Calculated properties

L11 CuNi by r2SCAN+rVV10 => volume 11 Å³ per atom
Sn3AlLa3 [#12] by r2SCAN+rVV10 => volume 29 Å³ per atom
Bi2CaSe4 [#166] by r2SCAN+rVV10 => volume 28 Å³ per atom
ordered Mg0.5Cd0.5Te [#115] by r²SCAN => volume 34 Å³ per atom
Ni5Ge3 [#189] by r²SCAN => volume 12 Å³ per atom
ordered Zr0.9375Ti0.0625O2 [#1], no spin by r²SCAN => volume 12 Å³ per atom
Sn2Mn6LaGe4 [#191] by r²SCAN => volume 18 Å³ per atom
TiAl2Ca3Si3O13F2 [#9] by r²SCAN => volume 11 Å³ per atom